DFT results

Q: What does DFT (r2SCAN) give for La3Mo2N6 (I4/mmm)?
A: The wavelength (dip in reflectance) is 650 nm and the reflectance (dip in reflectance) is 17 %.

Task: estimate the DFT (r2SCAN) result for Zr2CoCu (Fm-3m).
Answer: wavelength (dip in reflectance) 490 nm and reflectance (dip in reflectance) 40 %

Task: estimate the DFT (r2SCAN) result for Ti2CdC (P63/mmc).
Answer: wavelength (dip in reflectance) 560 nm and reflectance (dip in reflectance) 40 %

Task: estimate the DFT (r2SCAN) result for VRu2Ir (P1).
Answer: wavelength (dip in reflectance) 670 nm and reflectance (dip in reflectance) 65 %

Q: What does DFT (r2SCAN) give for LaPdAlGe2 (I-4m2)?
A: The wavelength (dip in reflectance) is 610 nm and the reflectance (dip in reflectance) is 48 %.

Task: estimate the DFT (r2SCAN) result for Sr2Au3Sn (Pmm2).
Answer: wavelength (dip in reflectance) 520 nm and reflectance (dip in reflectance) 42 %

Task: estimate the r2SCAN+rVV10 result for La3GaO (Pm-3m).
Answer: wavelength (dip in reflectance) 540 nm and reflectance (dip in reflectance) 58 %

Task: estimate the r2SCAN+rVV10 result for Ba5O4 (I4/m).
Answer: wavelength (dip in reflectance) 520 nm and reflectance (dip in reflectance) 10 %

Q: What does r2SCAN+rVV10 give for La2SbSe5 (Pbam)?
A: The wavelength (dip in reflectance) is 440 nm and the reflectance (dip in reflectance) is 35 %.

Q: What does DFT (r2SCAN) give for SmRuGe (Pnma)?
A: The wavelength (dip in reflectance) is 550 nm and the reflectance (dip in reflectance) is 43 %.

Q: What does DFT (r2SCAN) give for YTaFe4 (F-43m)?
A: The wavelength (dip in reflectance) is 420 nm and the reflectance (dip in reflectance) is 54 %.

Task: estimate the DFT (r2SCAN) result for LaMg2Sn2 (I4/mmm).
Answer: wavelength (dip in reflectance) 560 nm and reflectance (dip in reflectance) 49 %